Computed values

Formula; Space group; Method; Remark; Result
rhombohedral CaSrNCl; R3m; PET-MAD-S 1.6 (machine-learned potential); -; "shear modulus (Hill average) 38.29 GPa; Young's modulus (Hill average) 93.25 GPa; elastic constant C11 112.0 GPa; elastic constant C12 32.06 GPa; elastic constant C13 25.96 GPa; elastic constant C33 104.4 GPa"
monoclinic ordered Ba2AsCl0.5Br0.5; P2/m; SevenNet-l3i5 (machine-learned potential); -; "shear modulus (Hill average) 14.14 GPa; Young's modulus (Hill average) 36.54 GPa; Poisson's ratio (Hill average) 0.292; longitudinal speed of sound in a polycrystal 3.286 km/s; transverse speed of sound in a polycrystal 1.782 km/s; elastic Debye temperature 176.1 K"
monoclinic Sn4Ge2Si3C3; Cm; PET-OMat-S (machine-learned potential); -; "shear modulus (Hill average) 43.06 GPa; Young's modulus (Hill average) 108.6 GPa; highest zone-centre vibration of the computed cell 562.5 cm⁻¹; energy of mixing from Ge2SiC and Sn2SiC in the P3m1 structure 7.392 meV/atom; Poisson's ratio (Hill average) 0.261; Vickers hardness (empirical estimate) 6.502 GPa"
K2MgZnAs2; P-4m2; DFT-PBEsol; -; "shear modulus (Hill average) 19.67 GPa; Young's modulus (Hill average) 48.21 GPa; elastic constant C11 73.16 GPa; elastic constant C12 12.33 GPa; elastic constant C13 15.78 GPa"
BaMoPO6; P312; SevenNet-l3i5 (machine-learned potential); not the ground state; "shear modulus (Hill average) 36.41 GPa; Young's modulus (Hill average) 98.23 GPa; elastic constant C11 217.1 GPa; elastic constant C12 133.6 GPa; elastic constant C13 55.47 GPa; elastic constant C33 126.7 GPa"
Mg2Cu3Si; R-3m; MACE-MPA-0 (machine-learned potential); -; "shear modulus (Hill average) 55.10 GPa; Young's modulus (Hill average) 138.8 GPa; elastic constant C11 163.7 GPa; elastic constant C12 56.09 GPa; elastic constant C13 53.48 GPa; elastic constant C33 217.8 GPa"
monoclinic La2SeSO6Cl2; Pm; DFT-PBEsol; -; "shear modulus (Hill average) 12.60 GPa; Young's modulus (Hill average) 34.20 GPa; highest zone-centre vibration of the computed cell 981.3 cm⁻¹; energy of mixing from LaSeO3Cl and LaSO3Cl in the P21/m structure 0.834 meV/atom; Poisson's ratio (Hill average) 0.357; longitudinal speed of sound in a polycrystal 4.087 km/s"
hexagonal CuAgNa2Te2; P-6m2; PET-MAD-S 1.6+D3(BJ) (machine-learned potential); -; "shear modulus (Hill average) 17.26 GPa; Young's modulus (Hill average) 44.50 GPa; elastic constant C11 95.87 GPa; elastic constant C12 50.78 GPa; elastic constant C13 11.94 GPa; elastic constant C33 34.93 GPa"